- hexagonal Lu2Ni2I in P-6m2: a learned potential, which relaxed it where DFT didn't MLIP-relaxed volume 22.05 Å³/atom, formation energy after relaxation with a machine-learned potential only -0.688 eV per atom, MLIP E_hull (MLIP-relaxed structure) 100 meV/atom
- tetragonal Ir4Be3Ga2 in I4/mmm: a learned potential, which relaxed it where DFT didn't MLIP-relaxed volume 12.01 Å³/atom, formation energy after relaxation with a machine-learned potential only -0.428 eV per atom, MLIP E_hull (MLIP-relaxed structure) 135 meV/atom
- tetragonal LuZrF7 in P-42_1m: the learned potential PET-MAD, at its own relaxed structure and not DFT's MLIP-relaxed volume 15.05 Å³/atom, formation energy after relaxation with a machine-learned potential only -4.166 eV per atom, MLIP E_hull (MLIP-relaxed structure) 49 meV/atom
- monoclinic KAg2LaCl6 in Pm: a learned potential, which relaxed it where DFT didn't MLIP-relaxed volume 24.04 Å³/atom, formation energy after relaxation with a machine-learned potential only -1.785 eV per atom, MLIP E_hull (MLIP-relaxed structure) 58 meV/atom